First-principles data

## B1 scandium arsenide
DFT-r2SCAN results
shear modulus: 61 GPa
Young's modulus: 151 GPa

## GaLi2Pd in F-43m, No. 216
DFT-r2SCAN results
shear modulus: 30 GPa
Young's modulus: 80 GPa

## N2V3 in R-3c, No. 167
DFT-r2SCAN results
shear modulus: 136.9 GPa
Young's modulus: 356 GPa

## Be3CoTc2 in P6_3/mmc, No. 194
DFT-r2SCAN results
shear modulus: 155 GPa
Young's modulus: 385 GPa

## PdSiTa in Pnma, No. 62
DFT-r2SCAN results
shear modulus: 89.4 GPa
Young's modulus: 236 GPa

## Eu2O6SbSc in C2/m, No. 12
DFT-r2SCAN results
shear modulus: 76 GPa
Young's modulus: 198 GPa

## LaTiNbO6 in Cm
DFT-r2SCAN results
shear modulus: 56 GPa
Young's modulus: 148 GPa

## MnFeGe4 in P4/nbm
DFT-r2SCAN results
shear modulus: 69.3 GPa
Young's modulus: 160 GPa

## BaCo2Ga2 in I4/mmm, No. 139
DFT-r2SCAN results
shear modulus: 26 GPa
Young's modulus: 66 GPa

## LiO3U in R3c, No. 161
DFT-r2SCAN results
shear modulus: 59 GPa
Young's modulus: 147 GPa

## KCuO2 in Cmcm, no spin
DFT-r2SCAN results
shear modulus: 19 GPa
Young's modulus: 50 GPa

## HfOsP in P-62m, No. 189
DFT-r2SCAN results
shear modulus: 76 GPa
Young's modulus: 207 GPa

## Cd3Zr in Pm-3m, No. 221
DFT-r2SCAN results
shear modulus: 26.6 GPa
Young's modulus: 72 GPa

## LaNiPt4 in P-6m2
DFT-PBE results
shear modulus: 66.7 GPa
Young's modulus: 177 GPa

## Br6ClNbRb2 in Fd-3m, No. 227
DFT-r2SCAN results
shear modulus: 3 GPa
Young's modulus: 9 GPa

## B2CrO6Sr in R-3, No. 148
r²SCAN+rVV10 results
shear modulus: 54 GPa
Young's modulus: 143 GPa